Computed values

r2SCAN on HSE06 geometries gives nickel on a lattice site in diamond cubic Si (#227) (charge -2, spin 1, about C3v symmetry, nucleus: Si with 1 Ni at 2.26 Å and 3 Si at 2.35 to 2.37 Å, 2.26 Å from the atom with the most spin, mean of 3 alike) (remark: the isotropic part lacks core polarization) an isotropic ²⁹Si hyperfine coupling a of -67.9 MHz and an axial ²⁹Si hyperfine coupling b (A∥ = a + 2b) of -7.34 MHz.
r2SCAN on HSE06 geometries gives interstitial hydrogen paired with a silicon vacancy in 3C-SiC (3C polytype, charge 0, spin 3/2, about C3v symmetry, nucleus: Si with 4 C at 1.85 to 1.89 Å, 1.85 Å from the atom with the most spin, mean of 6 alike) (remark: a state with opposed spins is lower; not HSE06's ground state; the isotropic part lacks core polarization) an isotropic ²⁹Si hyperfine coupling a of 11.0 MHz and an axial ²⁹Si hyperfine coupling b (A∥ = a + 2b) of 0.16 MHz.